DFT results

With r2SCAN+rVV10, we obtain for atomic F adsorbed on hydroxylated α-Al2O3(1-102), with 4.1 terminal OH and 4.1 bridging OH per nm² (coverage 0.82 per nm²) (remark: a bond of the surface opens) a net Bader charge on the adsorbate of -0.89 e, a vacuum level shift on adsorption of 0.41 eV and a magnitude of the adsorbate's Hirshfeld spin moment of 0.00 μB. With rev-vdW-DF2, we obtain for CH3NC(CH2)NCH3 adsorbed on Si-terminated NiSi2(111) a net Bader charge on the adsorbate of -1.50 e, a work function change on adsorption (one adsorbate per 1.15 nm²) of -0.81 eV and a highest harmonic wavenumber of the adsorbate of 3062 cm-1. With rev-vdW-DF2, we obtain for CHCHCHCHCC surface species on an WSi2(112) slab (tetragonal, Si-terminated) (remark: the surface itself rearranges) a net Bader charge on the adsorbate of -3.06 e, a work function change on adsorption (one adsorbate per 1.24 nm²) of -0.28 eV and a highest harmonic wavenumber of the adsorbate of 3078 cm-1. Calculations on SiMe3F adsorbed on bare anatase TiO2(101) (coverage 0.86 per nm², intact) with r2SCAN+rVV10 (remark: at best metastable, as a reacted form is lower in r2SCAN+rVV10) yield a net Bader charge on the adsorbate of 0.03 e and a vacuum level shift on adsorption of -0.87 eV. With rev-vdW-DF2, we obtain for C2H5(ads) on (Al,Ni)-terminated NiAl(110) with CN(ads) already present at 4.3 nm⁻² (lateral cell area: 0.94 nm²) (remark: the search may have missed a lower arrangement of the layer) a net Bader charge on the adsorbate of -0.59 e, a work function change on adsorption of 0.05 eV and a highest harmonic wavenumber of the adsorbate of 3002 cm-1. Calculations on Ta(HCl)(NH)Cl3* on the N-terminated ε-TaN(10-11) surface with rev-vdW-DF2 (remark: some starts fell apart, so it may be short-lived) yield a net Bader charge on the adsorbate of -0.95 e, a work function change on adsorption (one adsorbate per 1.12 nm²) of -0.30 eV and a highest harmonic wavenumber of the adsorbate of 3223 cm-1. With rev-vdW-DF2, we obtain for COH adsorbed on O-precovered Ru(0001) with 9.8 O atoms per nm² (lateral cell area: 1.02 nm²) a net Bader charge on the adsorbate of -0.14 e, a work function change on adsorption of -0.42 eV and a highest harmonic wavenumber of the adsorbate of 3514 cm-1. Calculations on AlMe2(OiPr) adsorbed on dried amorphous SiO2, with strained, exposed Si and 1.4 free OH per nm² (associative (non-dissociative) adsorption at 0.69 nm⁻²) with r2SCAN+rVV10 (remark: one small patch, and a learned potential made the glass; the surface is metastable, as it has a lower form; at best metastable, as a reacted form is lower in r2SCAN+rVV10) yield a net Bader charge on the adsorbate of 0.07 e and a vacuum level shift on adsorption of -0.74 eV. Calculations on the WF6/m-HfO2(-111) adsorption system, fluorinated surface with 18.3 fluorine atoms/nm² (associative (non-dissociative) adsorption at 0.76 nm⁻²) with r2SCAN+rVV10 (remark: the surface is metastable, as it has a lower form; a bond of the surface opens) yield a net Bader charge on the adsorbate of 0.02 e and a vacuum level shift on adsorption of -0.52 eV. With r2SCAN+rVV10, we obtain for the clean Rh(111) surface with adsorbed ethanol (associative (non-dissociative) adsorption at 1.01 nm⁻²) a net Bader charge on the adsorbate of 0.05 e and a work function change on adsorption of -0.91 eV. Calculations on NH adsorbed on a (211) iridium surface already carrying 9.1 NH per square nanometer (lateral cell area: 1.09 nm²) with rev-vdW-DF2 yield a net Bader charge on the adsorbate of -0.52 e, a work function change on adsorption of 0.04 eV and a highest harmonic wavenumber of the adsorbate of 3315 cm-1. Calculations on PH3 on H-terminated 4H-SiC(0001), all top-layer Si dangling bonds capped by H (associative (non-dissociative) adsorption at 1.02 nm⁻²) with r2SCAN+rVV10 yield a net Bader charge on the adsorbate of 0.00 e and a vacuum level shift on adsorption of 0.01 eV. With rev-vdW-DF2, we obtain for CH3NHCH2CH adsorbed on the Ni/Si-terminated NiSi(111) surface a net Bader charge on the adsorbate of -1.29 e, a work function change on adsorption (one adsorbate per 1.16 nm²) of -1.11 eV and a highest harmonic wavenumber of the adsorbate of 3194 cm-1. Calculations on EtOH adsorbed on bare Cu2O(111) (associative (non-dissociative) adsorption at 0.81 nm⁻²) with r2SCAN+rVV10 yield a net Bader charge on the adsorbate of 0.05 e and a vacuum level shift on adsorption of -0.66 eV. With rev-vdW-DF2, we obtain for c-CH2CH2CH2CH2CH on CoAl(110) with mixed Al/Co termination a net Bader charge on the adsorbate of -0.49 e, a work function change on adsorption (one adsorbate per 0.91 nm²) of -1.08 eV and a highest harmonic wavenumber of the adsorbate of 2996 cm-1. With rev-vdW-DF2, we obtain for CH2CHCHC adsorbed on the N/Ti-terminated TiN(100) surface a net Bader charge on the adsorbate of -0.41 e, a work function change on adsorption (one adsorbate per 1.07 nm²) of 0.24 eV and a highest harmonic wavenumber of the adsorbate of 3115 cm-1.